Calculated properties

AlN(0001) with 75% of the surface Al atoms bearing NH2 and 25% bearing NH3, reaction N-H* + MoF6 → N-MoF5* + HF, 1.00 nm² periodic slab model / rev-vdW-DF2//r2SCAN+rVV10 (remark: r2SCAN+rVV10 missed its lab check on barriers; a lower path may exist; a proton moves first, over the path's highest saddle; other bonds change too; the polar slab has an unscreened field) / transition-state energy (relative to the separated reactants, after a proton's move): -0.76 eV
bcc V(110)/fcc Rh(111) interface, from bottom to top, strain no more than 2.5%, close-packed rows aligned / r2SCAN (remark: this method missed its lab check; an idealized interface) / adhesion work of Rh atop V: 5.70 J m⁻²
product complex of the gas-phase ligand exchange TiCpCl3 + AlH3 → TiHCpCl2 + AlH2Cl, multiplicity = 1 / ωB97X-D3(BJ) / Cl–Al Mayer BO (additional inter-reactant bond): 0.75 / Hirshfeld partial charge summed over the first reactant's atoms: -0.06 e
gaseous AsH2(NHMe) / PBE0-D3(BJ) / minimum As-H distance from the central atom to a ligand: 1.522 Å / max. As-H bond length (central atom to ligand): 1.539 Å / distance from the central As to the ligand N atom: 1.844 Å / intrinsic atomic orbital charge on the central As: 0.37 e / Bader charge of the central As atom: 1.05 e
gaseous pentamethylcyclopentadiene (C5Me5H), C atom (bonded to 3 H and C; C-C 1.53 Å), single molecule in vacuum / HSE06 ΔSCF on r2SCAN+rVV10 geometries / C 1s photoelectron peak position on a vacuum-referenced binding-energy scale calibrated with one experimental line: 290.27 eV / ΔBE(C 1s) vs. gas-phase CH4 (reference C bonded to 4 H): -0.57 eV
OH⁻-mediated Ga–P bond scission in the GaP model cluster Ga(OH)2(H2O)-PH2 in water, no further explicit waters, etchant at 1 mol/L, hydrolysis / ωB97M-V/SMD//B3LYP-D4 (remark: this method missed its lab check; includes the metal's uptake of water; the metal may hold too few waters; with so few waters the separated reactants lie too high, so the etchant seems too reactive) / ΔG of the reactant complex vs. separated reactants (25 °C): -93.9 kJ/mol / ΔG‡ relative to separated reactants (Ga-O forming, Ga-P breaking, H transfer, 25 °C): 0.6 kJ/mol / Gibbs free energy of the product complex relative to the separated reactants at 25 °C: -105.9 kJ/mol
the aqueous cleavage of the Al-O bond of Al(OH)2(H2O)-OSi(OH)3 (a cluster model of a silicate of Al) by HBr, 3 further explicit waters, etchant at 1 mol/L, its parts already together, a path on which the metal first binds the new group / ωB97M-V/C-PCM//B3LYP-D4 (remark: this method missed its lab check; the change with temperature is unreliable; the metal has fewer neighbors than in many solids, so may react far more easily than its film; the metal may hold too few waters; ωB97M-V's barriers on metals are below measured ones; forms with a further bridge, which can be much lower, were left out) / log₁₀(k_TST/s⁻¹) per bond (80 °C, [preassociated etchant] = 1 M): 5.3
oxygen vacancy in amorphous indium–gallium oxide (In:Ga atomic ratio 2:1), S4 (180-atom structural model) / HSE06 (remark: a learned potential made the glass; not checked against measurements) / Em (long-range, from the deepest site), q = +2: 1.47 eV
gas-phase reaction AsH2(iBu) → AsH3 + Me2C=CH2 / ωB97M(2)//PBE0-D3(BJ) (remark: not checked against measurements) / ΔrH(298 K): 79.0 kJ/mol
Si(100)-(2×1) surface with one NH2 and one H per dimer and all NH2 groups aligned on one side of the row, reaction NH2* + aniline → NHPh* + NH3, 1.18 nm² supercell, gas pressure 10 Pa / transition-state theory on optB88-vdW//r2SCAN+rVV10 (remark: r2SCAN+rVV10 missed its lab check on sticking probabilities; with estimated vibrations) / log10 of the site-normalised net rate (s⁻¹) at 150 °C, parallel reactions not considered: -9.3 / log10 of the site-normalised net rate (s⁻¹) at 250 °C, parallel reactions not considered: -7.8 / log10 of the site-normalised net rate (s⁻¹) at 350 °C, parallel reactions not considered: -6.8 / log10 of the site-normalised net rate (s⁻¹) at 450 °C, parallel reactions not considered: -6.0
the gas-phase reaction Si(CH3)3(OC(CF3)(CHC(CF3)(O))) → Si(CH3)3(OC(CF3)(CHCO)) + CF3 / r2SCAN+rVV10//PBE0-D3(BJ) (remark: not checked against measurements) / heat of reaction, ΔH, at 298 K: 313.5 kJ/mol
InP(110) slab, initially bare, with H surface coverage of 10.9 atoms per square nanometre, in-plane supercell area: 1.47 nm2 / HSE06//r2SCAN+rVV10 (remark: a rebuilt layer, which a real surface needn't reach; r2SCAN+rVV10 missed its lab check on level shifts) / highest occupied energy level in the top half of the slab with respect to vacuum: -6.10 eV / LUMO energy of the top half of the slab with respect to the vacuum level: -3.32 eV
magnesia, Co_Mg, ground-state configuration in each charge state / DD-r2SCAN (remark: the supercell may bias an open shell's anisotropy; not checked against measurements) / dE_f/dε_∥ ((001) biaxial strain, tension positive, charge state -1, EF = E_VBM): -57 meV/% / dE_f/dε (uniaxial stress ∥ [110], tensile ε > 0, q = -1, EF = E_VBM): -27 meV/%
bare NiSi (010) substrate (Pnma axes, b < a, c), Cl atom (bonded to Mo, and to Ni of the surface) of intact adsorbed MoCl5, adsorbed at a surface density of 0.89 × 10¹⁴ per cm² / PBEsol ΔSCF on r2SCAN+rVV10 geometries (remark: not checked against measurements; the thin slab distorts; the surface is metastable, as it has a lower form; partly dissociated, with a bond stretched by over 18%; at best metastable, as a reacted form is lower) / chemical shift of the chlorine 2p3/2 binding energy relative to chlorine bonded to hydrogen in HCl vapour, corrected by adding the work function of the adsorbate-free surface: -4.21 eV
Ru(0001) with a quarter monolayer of atomic oxygen adsorbed at hcp hollows in a (2×2) arrangement, Cl atom (in BCl2; bonded to B, and to Ru of the surface) of reacted BCl3 (split into BCl2 (on O and Ru) and Cl (on Ru)), adsorbed at a surface density of 0.99 × 10¹⁴ per cm² / RPBE ΔSCF on r2SCAN+rVV10 geometries (remark: its lab check passed, but had no case like this; other products may be lower) / Cl 2p3/2 XPS peak position on a Fermi-referenced binding-energy scale calibrated with one measured line: 199.53 eV
PO* → O* + P* on Al-terminated RuAl(100) / rev-vdW-DF2 / oxygen-phosphorus distance in the activated complex (bond being broken): 2.58 Å / magnitude of the TS imaginary frequency with the slab atoms held fixed: 149 cm-1 / net Bader charge on the adsorbate in the activated complex: -2.74 e / ΔZPE‡ (forward): -0.02 eV